hexagonal GaN, cobalt substitutional on gallium (CoGa), charge +1, spin 5/2, about C3v symmetry, nucleus: N with 1 Co at 1.90 Å and 3 Ga at 1.99 Å, 1.9 Å from the atom with the most spin by HSE06 => atomic p spin population ρp (PAW sphere) 0.249 electrons
β-Ga₂O₃ in No. 12, rhenium substitutional on gallium (ReGa), charge +3, spin 1/2, on the Ga site with 6 O at a mean 2.00 Å, about Cs symmetry, nucleus: O with 1 Re at 1.89 Å and 2 Ga at 1.96 Å, 1.89 Å from the atom with the most spin by HSE06 => atomic p spin population ρp (PAW sphere) -0.019 electrons
c-In₂O₃, carbon–gallium complex (CO–GaIn), charge +3, spin 1/2, on the In site with 6 O at a mean 2.19 Å, about C1 symmetry, nucleus: O with 4 In at 2.13 to 2.34 Å, 2.13 Å from the atom with the most spin by HSE06 (remark: probably depends on the cell's size) => atomic p spin population ρp (PAW sphere) 0.014 electrons
rutile TiO₂, rhodium substitutional on titanium (RhTi), charge +1, spin 1, about Cs symmetry, nucleus: O with 1 Rh at 1.96 Å and 2 Ti at 1.96 to 2.00 Å, 1.96 Å from the atom with the most spin, mean of 4 alike by HSE06 => atomic p spin population ρp (PAW sphere) 0.066 electrons
α-Al₂O₃ in No. 167, germanium–zinc complex (GeAl–ZnAl), charge -1, spin 1/2, about C3 symmetry, nucleus: O with 2 Al at 1.83 Å, 1 Ge at 1.99 Å and 1 Zn at 2.22 Å, 1.99 Å from the atom with the most spin, mean of 3 alike by HSE06 (remark: this charge is never the stable one) => atomic p spin population ρp (PAW sphere) 0.045 electrons
argutite (GeO₂), iron substitutional on germanium (FeGe), charge -1, spin 5/2, about D2h symmetry, nucleus: O with 2 Ge at 1.83 Å and 1 Fe at 1.99 Å, 1.99 Å from the atom with the most spin, mean of 2 alike by HSE06 => atomic p spin population ρp (PAW sphere) 0.062 electrons
α-quartz SiO₂ in No. 154, boron–sodium complex (B(Si)–Naᵢ), charge -1, spin 1/2, about C1 symmetry, nucleus: O with 2 Si at 1.62 to 1.63 Å, 3.26 Å from the atom with the most spin by HSE06 (remark: this charge is never the stable one) => atomic p spin population ρp (PAW sphere) 0.010 electrons
HfZrO₄ in No. 7, iron substitutional on hafnium (FeHf), polar orthorhombic phase, Hf and Zr in alternate (001) planes, charge +1, spin 5/2, about C1 symmetry, nucleus: O with 2 Hf at 2.02 to 2.21 Å and 1 Zr at 2.16 Å, 4.0 Å from the atom with the most spin by HSE06 (remark: a lower, rearranged state exists) => atomic p spin population ρp (PAW sphere) 0.065 electrons
baddeleyite-type HfO₂, nitrogen–sulfur complex (NO–SO), charge 0, spin 1/2, on the O site with 4 Hf at a mean 2.20 Å and the O site with 3 Hf at a mean 2.08 Å, about C1 symmetry, nucleus: O with 3 Hf at 2.02 to 2.23 Å, 4.86 Å from the atom with the most spin by HSE06 (remark: this charge is never the stable one) => atomic p spin population ρp (PAW sphere) 0.021 electrons
wurtzite AlN in No. 186, germanium–hydrogen complex (Ge(Al)–Hᵢ), charge -1, spin 1/2, about Cs symmetry, nucleus: N with 3 Al at 1.85 to 1.89 Å and 1 Ge at 2.01 Å, 2.01 Å from the atom with the most spin, mean of 2 alike by HSE06 (remark: this charge is never the stable one) => atomic p spin population ρp (PAW sphere) 0.060 electrons
rutile SnO2 in P42/mnm, Hg on Sn's site, charge 0, spin 1, about D2h symmetry, nucleus: O with 3 Sn at 2.06 to 2.07 Å, 4.68 Å from the atom with the most spin, mean of 2 alike by HSE06 => atomic p spin population ρp (PAW sphere) 0.023 electrons
monoclinic ZrO₂, germanium–nitrogen complex (GeZr–NO), charge 0, spin 1/2, on the O site with 3 Zr at a mean 2.09 Å, about C1 symmetry, nucleus: O with 3 Zr at 2.05 to 2.17 Å, 2.81 Å from the atom with the most spin by HSE06 (remark: this charge is never the stable one) => atomic p spin population ρp (PAW sphere) 0.025 electrons
B4 ZnO, palladium substitutional on zinc (PdZn), charge +2, spin 1, about C3v symmetry, nucleus: O with 1 Pd at 2.00 Å and 3 Zn at 2.01 to 2.06 Å, 2.0 Å from the atom with the most spin, mean of 3 alike by HSE06 => atomic p spin population ρp (PAW sphere) 0.273 electrons
beta-Si3N4 in P63/m, interstitial Rh, charge 0, spin 1/2, about C1 symmetry, nucleus: N with 3 Si at 1.75 Å, 2.58 Å from the atom with the most spin by HSE06 => atomic p spin population ρp (PAW sphere) 0.015 electrons
InGaZnO₄ in No. 10, lithium–zinc complex (LiZn–ZnGa), Ga and Zn ordered in rows, charge -1, spin 1/2, about C1 symmetry, nucleus: O with 2 Ga at 1.85 to 1.90 Å and 1 Zn at 1.99 Å, 2.83 Å from the atom with the most spin by HSE06 => atomic p spin population ρp (PAW sphere) 0.023 electrons
cubic Y2O3 in Ia-3, Sb on Y's site, charge +1, spin 1/2, on the Y site with 6 O at a mean 2.28 Å, about C3 symmetry, nucleus: O with 1 Sb at 2.12 Å and 3 Y at 2.32 to 2.40 Å, 2.12 Å from the atom with the most spin, mean of 3 alike by HSE06 (remark: this charge is never the stable one) => atomic p spin population ρp (PAW sphere) 0.062 electrons
tetragonal SrTiO₃, chromium substitutional on titanium (CrTi), charge 0, spin 1, about C1 symmetry, nucleus: O with 1 Cr at 1.80 Å, 1 Ti at 2.14 Å and 4 Sr at 2.71 to 2.80 Å, 1.8 Å from the atom with the most spin by HSE06 (remark: some of the distortion may be the host's own) => atomic p spin population ρp (PAW sphere) -0.024 electrons
4H-SiC in P63mc, Be on C's site, 4H polytype, charge -1, spin 1/2, on the quasi-cubic site of C, about Cs symmetry, nucleus: Be with 4 Si at 1.97 to 2.02 Å, part of the defect and with the most spin by HSE06 => atomic p spin population ρp (PAW sphere) 0.163 electrons
Si2N2O in Cmc21, C on N's site next to P on Si's site, charge -1, spin 1/2, about C1 symmetry, nucleus: N with 2 Si at 1.72 to 1.73 Å and 1 P at 1.74 Å, 1.74 Å from the atom with the most spin by HSE06 (remark: this charge is never the stable one) => atomic p spin population ρp (PAW sphere) 0.016 electrons
ZrSiO4 in I41/amd, N on O's site next to a vacancy of O, charge +2, spin 1/2, about Cs symmetry, nucleus: O with 1 Si at 1.63 Å and 2 Zr at 2.13 to 2.31 Å, 2.72 Å from the atom with the most spin, mean of 2 alike by HSE06 => atomic p spin population ρp (PAW sphere) 0.025 electrons
c-BN, carbon–magnesium complex (CN–MgB), charge -1, spin 1/2, about C3v symmetry, nucleus: N with 3 B at 1.50 Å and 1 Mg at 1.83 Å, 3.04 Å from the atom with the most spin, mean of 3 alike by HSE06 => atomic p spin population ρp (PAW sphere) 0.009 electrons
HfSiO₄ in No. 141, phosphorus–phosphorus complex (PSi–PSi), charge -1, spin 1/2, about C1 symmetry, nucleus: O with 1 P at 1.72 Å and 2 Hf at 2.11 to 2.12 Å, 1.72 Å from the atom with the most spin, the higher in isotropic coupling's size of 2 such by HSE06 (remark: this charge is never the stable one) => atomic p spin population ρp (PAW sphere) 0.078 electrons
hexagonal La2O3 in P-3m1, N on O's site next to a vacancy of La, charge -3, spin 1/2, on the O site with 6 La at a mean 2.73 Å, about C1 symmetry, nucleus: O with 4 La at 2.36 to 2.44 Å, 4.72 Å from the atom with the most spin by HSE06 => atomic p spin population ρp (PAW sphere) 0.017 electrons